Simulation summary

compound; symmetry; case; theory; ¹⁴N principal hyperfine coupling constant (smallest in magnitude) [MHz]; ¹⁴N A-tensor eigenvalue of intermediate magnitude [MHz]; largest-magnitude principal component of the nitrogen-14 hyperfine interaction [MHz]; part of the ¹⁴N hyperfine constant a_iso due to core-electron spin polarization [MHz]
wurtzite AlN; #186; gallium-yttrium pair (GaAl–YAl), charge +1, spin 1/2, about C1 symmetry, nucleus: N with 4 Al at 1.85 to 1.91 Å, 2.79 Å from the atom with the most spin; HSE06; -0.89; -0.91; 10.4; -3.64